Computed values

When Be1 Os1 (space group Pm-3m) is calculated with r2SCAN, the total magnetic moment per atom is 0.00 μB per atom.
When K2Mo3O10 (space group C2/c) is calculated with r2SCAN, the total magnetic moment per atom is 0.00 μB per atom.
We ran r2SCAN on Ba2 La1 O6 Ta1 (space group P2_1/c) and found that its total magnetic moment per atom is 0.00 μB per atom.
We ran r2SCAN on Ba1 I4 Tl2 (space group Cmmm) and found that its total magnetic moment per atom is 0.00 μB per atom.
When Br6 Cs1 Sb1 (space group C2/c) is calculated with r²SCAN+rVV10, the total magnetic moment per atom is 0.00 μB per atom.
When Ir1 O3 (space group R-3c) is calculated with r²SCAN+rVV10, the total magnetic moment per atom is 0.00 μB per atom.
We ran r²SCAN+U+rVV10 on Br7 Mn3 (space group P-1) and found that its total magnetic moment per atom is 0.00 μB per atom.
When CoPdF6 (space group R-3) is calculated with r²SCAN+U, the total magnetic moment per atom is 0.38 μB per atom.
When Co2 O5 P1 (space group I4_1/amd) is calculated with r²SCAN+U, the total magnetic moment per atom is 0.00 μB per atom.
We ran r²SCAN+rVV10 on Al1 Cl1 S1 (space group R3m) and found that its total magnetic moment per atom is 0.00 μB per atom.
We ran r2SCAN on TlAsTeO6 (space group P312) and found that its total magnetic moment per atom is 0.00 μB per atom.
When Co1 Fe2 Sn3 (space group Cmmm) is calculated with r2SCAN, the total magnetic moment per atom is 1.11 μB per atom.
We ran PBE on Al11 Fe1 Ga1 (space group Cm) and found that its total magnetic moment per atom is 0.00 μB per atom.
When Eu1 Hf1 O3 (space group Pm-3m) is calculated with r2SCAN, the total magnetic moment per atom is 1.40 μB per atom.
We ran PBEsol on Cd3 Te4 Tl2 (space group P4_2/nnm) and found that its total magnetic moment per atom is 0.00 μB per atom.
When Al5 Mn10 Mo2 Ti3 (space group C2/m) is calculated with r2SCAN, the total magnetic moment per atom is 1.19 μB per atom.
When NH5VSe2O7 (space group P21/m) is calculated with r2SCAN, the total magnetic moment per atom is 0.00 μB per atom.
When H4 Mn1 N2 (space group C2/m) is calculated with r2SCAN, the total magnetic moment per atom is 0.00 μB per atom.
When TiPtAs (space group Pnma) is calculated with r2SCAN, the total magnetic moment per atom is 0.32 μB per atom.
We ran r2SCAN on H1 In1 Ni3 (space group Pm-3m) and found that its total magnetic moment per atom is 0.00 μB per atom.
We ran HSE06 on orthorhombic TmFeO3 (remark: 4f moments left out) and found that its total magnetic moment per atom is 0.00 μB per atom.
We ran r²SCAN+D4 on C8H10O2S2 (space group P1) and found that its total magnetic moment per atom is 0.00 μB per atom.
We ran PBE on Cs2 Hg1 Pt1 (space group Fm-3m) and found that its total magnetic moment per atom is 0.00 μB per atom.
We ran r2SCAN on BaAgZnSb2 (space group P4/nmm) and found that its total magnetic moment per atom is 0.00 μB per atom.